## Rh7Ag (No. 225), +1.2% biaxial strain in the (001) plane
vdW-DF3-opt2 results
volume: 14.3 Å³ per atom

## Ge2Si3C7 (Amm2), at 3 GPa
optPBE-vdW results
volume: 13.1 Å³ per atom

## Ta2TiWCo8 (No. 115), at 2 GPa
EAM (force field) results
volume: 12.9 Å³ per atom

## MgIrZn2O6 (R3), at 5 GPa
r²SCAN results
volume: 10.2 Å³ per atom